Computed values

Q: What does GGA-PBEsol give for rutile vanadium(IV) oxide [P4_2/mnm, tetragonal]?
A: The density of states within about 0.4 eV of the Fermi energy is 0.545 states/eV per atom, the spin polarization near E_F is 68.52 % and the maximum local spin moment is 0.860 μ_B.

Task: estimate the HSE12 result for K substituting for Ba in cubic perovskite BaMoO3 [Pm-3m] (12.5% K) (remark: doubtful).
Answer: density of states within about 0.4 eV of the Fermi energy 0.259 states/eV per atom